| crystal | symmetry | system | method | remark | result |
|---|---|---|---|---|---|
| cubic BN (F-43m) with Se on 1.56% of the N sites (1.3×10²¹ cm⁻³) | - | periodic array of neutral dopants, at the undoped r2SCAN lattice, no spin-orbit coupling | HSE06 on r2SCAN geometries | not checked against measurements | penetration of the Fermi level into the rigid conduction band of the undoped host filled with as many electrons 0.494 eV; D(E_F) for rigid bands of the pure host at matched electron density 4.2e+21 per eV per cm³ |
| θ-Al2O3 | C2/m | interstitial H, net spin 0 μB at charge +1 and 1 μB at charge 0 | DFT-HSE06 | one charge is never the lowest (negative U); such values missed their lab check | Franck–Condon shift d_FC in charge state +1, from the geometry of charge state 0 4.19 eV; Huang–Rhys factor for lattice relaxation after the charge-state change 0 → +1, evaluated in charge state +1 32; effective vibrational energy ħΩ of the charge +1 state along the +1/0 configuration coordinate 134 meV; effective vibrational energy ħΩ of the charge 0 state along the +1/0 configuration coordinate 73 meV |
| amorphous In-Ga mixed oxide with a molar In-to-Ga ratio of 1:1 | - | In atom (with a share of the trapped electrons; neighbours O at 2.06, 2.15 and 2.15 Å; nearest metal Ga at 2.57 Å; 1.32 Å from the defect) at an O vacancy (charge 0; the missing O was bonded to 1 In and 2 Ga; nearest metals In at 1.3 Å, Ga at 1.6 Å, In at 3.5 Å, Ga at 3.5 Å and Ga at 3.5 Å) | DFT-r2SCAN | not checked against measurements; a learned potential made the glass; includes a lasting rearrangement of the glass; with the core hole its sign may differ | initial-state In 1s core-level shift (CLS) from the mean In binding energy in the defect-free film 0.38 eV; initial-state ΔBE(In 1s) vs. the same atom without the defect 0.60 eV |
| hydroxylated (101) face of α-cristobalite SiO₂ with 4.9 OH nm⁻² present as single silanols | - | band of the umbrella of CH3 bonded to Si (2 modes per cell) at the reacting site after the step O-H* + SiMe3(OMe) → O-SiMe2(OMe)* + CH4, 1.6 nm² cell | DFT-PBEsol | such values missed their lab check in r2SCAN+rVV10; the product may have lower forms | intensity-weighted band centre (harmonic) 1223 cm^-1 |